DFT results

| crystal | symmetry | system | theory | remark | result |
|---|---|---|---|---|---|
| periclase (MgO) | - | platinum on the magnesium site, defect charge +2, carrier-phonon scattering not included | PBEsol (partly with r2SCAN force constants) + T-matrix and Boltzmann transport | the same calculation in r2SCAN missed its lab check on dopants that give free carriers; the defect's scattering is probably a little low | lattice thermal conductivity at 300 K for a defect concentration of 1 × 10¹⁷ cm⁻³ 54.2 W/(m·K); k<sub>L</sub> (300 K, defect conc. 1e18 cm⁻³) 53.8 W/(m·K); lattice thermal conductivity at 300 K for a defect concentration of 1 × 10¹⁹ cm⁻³ 50.6 W/(m·K); lattice contribution to the thermal conductivity at 300 K with 1 × 10²⁰ defects per cm³ 35.6 W/(m·K); phonon heat conductivity for 1 × 10²¹ defects per cubic centimeter at 300 K 12.8 W/(m·K) |
| wurtzite AlN | P6<sub>3</sub>mc | arsenic on the nitrogen site, defect charge +2, spin moment 2 μ<sub>B</sub>, concentration 1·10²⁰ cm⁻³, neglecting scattering by free electrons and holes | r2SCAN + T-matrix and Boltzmann transport | this method missed its lab check on dopants that give free carriers; the defect's scattering is probably a little low; leaves out scattering by the defect's spin or reorientation; rough, as its electronic state depends on the k-points | 300 K lattice thermal conductivity k<sub>⊥c</sub> 80.3 W/(m·K); κ<sub>ph</sub>(300 K) along c 94.1 W/(m·K) |
| BN | F-43m | zirconium on the boron site, 1×10²⁰ cm⁻³ of defects in the +1 charge state, neglecting phonon-carrier scattering | r2SCAN + T-matrix and Boltzmann transport | this method missed its lab check on dopants that give free carriers | κ<sub>lat</sub> at 300 K with the defects modeled as pure mass disorder 341 W/(m·K) |
| wurtzite GaN | - | yttrium on the gallium site, charge state 0, 1×10²⁰ defects per cm³ | r2SCAN + T-matrix and Boltzmann transport | this method missed its lab check | 300 K lattice thermal conductivity k<sub>⊥c</sub> 126 W/(m·K); κ<sub>ph</sub>(300 K) along c 120 W/(m·K) |
| α-Ga2O3 | R-3c | Ta on Ga's site, charge +2, no free-carrier scattering, 1e20 defects/cm³, averaged over directions | r2SCAN + T-matrix and Boltzmann transport | this method missed its lab check on dopants that give free carriers | κ<sub>lat</sub> at 300 K with the defects modeled as pure mass disorder 14.1 W/(m·K) |
| zinc-blende SiC | - | erbium on the carbon site, q = +3, off-site relaxation to a geometry resembling Er_i + neighboring vacancy, w/o free-carrier scattering | r2SCAN + T-matrix and Boltzmann transport | this method missed its lab check on dopants that give free carriers; the defect's scattering is probably a little low; may not be converged in the phonon mesh; rough, as it's largely extrapolated to long waves | phonon heat conductivity for 1 × 10²¹ defects per cubic centimeter at 300 K 32.2 W/(m·K) |
| GaInZnO<sub>4</sub> | R3m | tungsten on the indium site, ordered approximant, net defect charge +3 e, 1×10²⁶ defects/m³, e-ph scattering omitted | r2SCAN + T-matrix and Boltzmann transport | this method missed its lab check on dopants that give free carriers; the defect's scattering is probably a little low; the change in the bonds probably reaches beyond the atoms calculated; the real, disordered material conducts heat much less well | 300 K lattice thermal conductivity k<sub>⊥c</sub> 17.4 W/(m·K); κ<sub>ph</sub>(300 K) along c 14.1 W/(m·K) |
| diamond (C) | - | cobalt on a lattice site, defect charge +1, carrier-phonon scattering not included | PBEsol (partly with r2SCAN force constants) + T-matrix and Boltzmann transport | the same calculation in r2SCAN missed its lab check on dopants that give free carriers; from a small supercell, whose images affect the defect strongly | lattice thermal conductivity at 300 K for a defect concentration of 1 × 10¹⁷ cm⁻³ 2290 W/(m·K); k<sub>L</sub> (300 K, defect conc. 1e18 cm⁻³) 2160 W/(m·K); lattice thermal conductivity at 300 K for a defect concentration of 1 × 10¹⁹ cm⁻³ 1580 W/(m·K); lattice contribution to the thermal conductivity at 300 K with 1 × 10²⁰ defects per cm³ 630 W/(m·K) |
| zinc-blende GaAs | F-43m | P on Ga's site, charge +1, 1 unpaired electron, no free-carrier scattering, 1e20 defects/cm³ | PBEsol (partly with r2SCAN force constants) + T-matrix and Boltzmann transport | the same calculation in r2SCAN missed its lab check on dopants that give free carriers; the defect's scattering is probably a little low; leaves out scattering by the defect's spin or reorientation; from a small supercell, whose images affect the defect strongly | phonon thermal conductivity at 300 K with defect-induced force-constant changes but no mass difference 19.6 W/(m·K) |
| zinc-blende InP | F-43m | carbon on the indium site, 1×10²⁰ cm⁻³ of defects in the +1 charge state, neglecting phonon-carrier scattering | HSE06 (partly with r2SCAN force constants) + T-matrix and Boltzmann transport | the same calculation in r2SCAN missed its lab check on dopants that give free carriers; the defect's scattering is probably a little low | phonon thermal conductivity at 300 K with defect-induced force-constant changes but no mass difference 32.3 W/(m·K) |
| wurtzite BeO | P6<sub>3</sub>mc | magnesium on the beryllium site, uncharged defects, mean over crystal directions | r2SCAN + T-matrix and Boltzmann transport | this method missed its lab check | lattice thermal conductivity at 300 K for a defect concentration of 1 × 10¹⁷ cm⁻³ 353 W/(m·K); k<sub>L</sub> (300 K, defect conc. 1e18 cm⁻³) 350 W/(m·K); lattice thermal conductivity at 300 K for a defect concentration of 1 × 10¹⁹ cm⁻³ 321 W/(m·K); lattice contribution to the thermal conductivity at 300 K with 1 × 10²⁰ defects per cm³ 199 W/(m·K); phonon heat conductivity for 1 × 10²¹ defects per cubic centimeter at 300 K 71.2 W/(m·K) |
| zinc-blende GeSi | - | aluminum in an interstitial position, ordered approximant, net defect charge +1 e, 1×10²⁶ defects/m³, e-ph scattering omitted | PBEsol (partly with r2SCAN force constants) + T-matrix and Boltzmann transport | the same calculation in r2SCAN missed its lab check on dopants that give free carriers; from a small supercell, whose images affect the defect strongly; the real, disordered material conducts heat much less well | lattice thermal conductivity at 300 K with a boundary scattering length of 20 nm 7.39 W/(m·K); lattice thermal conductivity at 300 K with a boundary scattering length of 100 nm 15.4 W/(m·K); lattice thermal conductivity at 300 K with a boundary scattering length of 1000 nm 31.5 W/(m·K) |
| wurtzite InN | P63mc | H on N's site, charge +2, no free-carrier scattering, averaged over directions | r2SCAN + T-matrix and Boltzmann transport | this method missed its lab check on dopants that give free carriers; the defect's scattering is probably a little low; rough, as an atom is too loosely held to be harmonic | lattice thermal conductivity at 300 K for a defect concentration of 1 × 10¹⁷ cm⁻³ 117 W/(m·K); k<sub>L</sub> (300 K, defect conc. 1e18 cm⁻³) 112 W/(m·K); lattice thermal conductivity at 300 K for a defect concentration of 1 × 10¹⁹ cm⁻³ 85.5 W/(m·K); lattice contribution to the thermal conductivity at 300 K with 1 × 10²⁰ defects per cm³ 39.0 W/(m·K); phonon heat conductivity for 1 × 10²¹ defects per cubic centimeter at 300 K 12.9 W/(m·K) |
| cubic AlAs | - | carbon on the aluminum site, neutral charge state with 1 unpaired electron | HSE06 (partly with r2SCAN force constants) + T-matrix and Boltzmann transport | the same calculation in r2SCAN missed its lab check; leaves out scattering by the defect's spin or reorientation; the change in the bonds probably reaches beyond the atoms calculated; from a small supercell, whose images affect the defect strongly | lattice thermal conductivity at 300 K for a defect concentration of 1 × 10¹⁷ cm⁻³ 100 W/(m·K); k<sub>L</sub> (300 K, defect conc. 1e18 cm⁻³) 98.9 W/(m·K); lattice thermal conductivity at 300 K for a defect concentration of 1 × 10¹⁹ cm⁻³ 89.8 W/(m·K); lattice contribution to the thermal conductivity at 300 K with 1 × 10²⁰ defects per cm³ 54.5 W/(m·K); phonon heat conductivity for 1 × 10²¹ defects per cubic centimeter at 300 K 20.5 W/(m·K) |
| cubic ZnTe | - | - | r2SCAN + Boltzmann transport (3- and 4-phonon scattering) | well above measurements, though those samples conduct poorly | κ<sub>ph</sub> at 300 K for monoisotopic material 18.8 W/(m·K) |
| cubic BAs | F-43m | chlorine on the arsenic site, neutral charge state, spin moment 2 μ<sub>B</sub>, defect density 1×10²⁰ cm⁻³ | r2SCAN + T-matrix and Boltzmann transport | this method missed its lab check; leaves out scattering by the defect's spin or reorientation | lattice thermal conductivity at 300 K with a boundary scattering length of 20 nm 18.0 W/(m·K); lattice thermal conductivity at 300 K with a boundary scattering length of 100 nm 43.9 W/(m·K); lattice thermal conductivity at 300 K with a boundary scattering length of 1000 nm 77.2 W/(m·K) |
| monoclinic HfO2 | P21/c | S on O's site, threefold O site, neutral, S relaxed off the site, averaged over directions | PBEsol (partly with r2SCAN force constants) + T-matrix and Boltzmann transport | the same calculation in r2SCAN missed its lab check; the host's anharmonic force constants fit less well than usual | lattice thermal conductivity at 300 K for a defect concentration of 1 × 10¹⁷ cm⁻³ 13.1 W/(m·K); k<sub>L</sub> (300 K, defect conc. 1e18 cm⁻³) 13.1 W/(m·K); lattice thermal conductivity at 300 K for a defect concentration of 1 × 10¹⁹ cm⁻³ 12.9 W/(m·K); lattice contribution to the thermal conductivity at 300 K with 1 × 10²⁰ defects per cm³ 11.2 W/(m·K); phonon heat conductivity for 1 × 10²¹ defects per cubic centimeter at 300 K 6.59 W/(m·K) |
| diamond cubic Si | Fd-3m | silver on a lattice site, defect charge +1, carrier-phonon scattering not included | HSE06 (partly with r2SCAN force constants) + T-matrix and Boltzmann transport | the same calculation in r2SCAN missed its lab check on dopants that give free carriers; may not be converged in the phonon mesh; rough, as it's largely extrapolated to long waves; rough, as its electronic state depends on the k-points; rough, as an atom is too loosely held to be harmonic; the force constants are rough | phonon heat conductivity for 1 × 10²¹ defects per cubic centimeter at 300 K 9.28 W/(m·K) |
| diamond-cubic Ge | - | rhodium on a lattice site, 1×10²⁰ cm⁻³ of defects in the -1 charge state, neglecting phonon-carrier scattering | PBEsol (partly with r2SCAN force constants) + T-matrix and Boltzmann transport | the same calculation in r2SCAN missed its lab check on dopants that give free carriers; rough, as its electronic state depends on the k-points; the host's gap nearly or wholly closes in this functional; the force constants are rough; sensitive to a small gap between the defect's levels | lattice thermal conductivity at 300 K with a boundary scattering length of 20 nm 5.47 W/(m·K); lattice thermal conductivity at 300 K with a boundary scattering length of 100 nm 9.46 W/(m·K); lattice thermal conductivity at 300 K with a boundary scattering length of 1000 nm 12.8 W/(m·K) |
| β-Si3N4 | P63/m | H on N's site, 2c (on the threefold axis) N site, charge +2, no free-carrier scattering, 1e20 defects/cm³, averaged over directions | HSE06 (partly with r2SCAN force constants) + T-matrix and Boltzmann transport | the same calculation in r2SCAN missed its lab check on dopants that give free carriers; this method makes the pure crystal's conductivity far too high; rough, as a distortion around the defect is nearly unstable | κ<sub>lat</sub> at 300 K with the defects modeled as pure mass disorder 191 W/(m·K) |
| sapphire (Al<sub>2</sub>O<sub>3</sub>) | - | orientationally averaged | r2SCAN + Boltzmann transport (3- and 4-phonon and isotope scattering) | not checked against measurements | lattice thermal conductivity at 300 K with a boundary scattering length of 20 nm 13.3 W/(m·K); lattice thermal conductivity at 300 K with a boundary scattering length of 100 nm 22.7 W/(m·K); lattice thermal conductivity at 300 K with a boundary scattering length of 1000 nm 33.6 W/(m·K) |
| c-BP | - | aluminum in an interstitial position, 1×10²⁰ cm⁻³ of defects in the +3 charge state, neglecting phonon-carrier scattering | HSE06 (partly with r2SCAN force constants) + T-matrix and Boltzmann transport | the same calculation in r2SCAN missed its lab check on dopants that give free carriers; from a small supercell, whose images affect the defect strongly | lattice thermal conductivity at 300 K with defect scattering from force-constant changes only (defect mass neglected) 336 W/(m·K) |
| bixbyite In<sub>2</sub>O<sub>3</sub> | - | carbon on the oxygen site, net charge -1, 1 unpaired e⁻, 1E20 defects/cc, free-carrier scattering omitted | r2SCAN + T-matrix and Boltzmann transport | this method missed its lab check on dopants that give free carriers; the defect's scattering is probably a little low; leaves out scattering by the defect's spin or reorientation; the change in the bonds probably reaches beyond the atoms calculated | phonon thermal conductivity at 300 K with defect-induced force-constant changes but no mass difference 12.1 W/(m·K) |